formula  case  theory  remark  result
clean Si(001)-2×1  reaction Ge2H6(g) → GeH3* + GeH3* (dissociative adsorption; the two halves go to facing atoms of two dimer rows) at whichever two nearby dimer atoms give the lowest path (bare Si and bare Si), 2.36 nm² cell  transition-state theory on RPBE//r2SCAN+rVV10  r2SCAN+rVV10 missed its lab check on barriers; a state with two lone dangling bonds may have a lower, spin-polarized form  common logarithm of the barrier-crossing frequency per free site, in s⁻¹, from the gas at 1 Torr and 400 °C -4.8; common logarithm of the barrier-crossing frequency per free site, in s⁻¹, from the gas at 1 Torr and 600 °C -3.3; common logarithm of the barrier-crossing frequency per free site, in s⁻¹, from the gas at 1 Torr and 800 °C -2.3; common logarithm of the barrier-crossing frequency per free site, in s⁻¹, from the gas at 1 Torr and 1000 °C -1.5
dried amorphous SiO2, with strained, exposed Si and 1.4 free OH per nm²  Cl atom (bonded to Mo; Cl-Mo 2.30 Å; one of 2 alike) of intact adsorbed MoOCl4, coverage 0.69 per nm²  PBEsol ΔSCF on r2SCAN+rVV10 geometries  its lab check passed, but had no case like this; one small patch, and a learned potential made the glass; the surface is metastable, as it has a lower form; at best metastable, as a reacted form is lower; less sure, as electrons probably drifted into a level that the hole pulls down  Cl 2p3/2 binding energy (referenced to the vacuum level of the adsorbate-free surface, calibrated to one measured line) 205.44 eV
the reaction RuO* → Ru* + O* on Ru(10-15)  -  optB88-vdW//rev-vdW-DF2  this method puts whole depositions too far uphill  reaction energy relative to isolated adsorbed species, without coadsorbate interactions -0.04 eV
MoCl5 on clean monoclinic HfO2(-111)  coverage 0.76 per nm², reacted: split into MoCl4 (on Hf and O) and Cl (on Hf), 1 Mo-Cl bond opened  ωB97M-V//r2SCAN+rVV10  not checked against measurements; other products may be lower  adsorption energy of the reacted state relative to the gas-phase molecule (negative if exothermic) -5.19 eV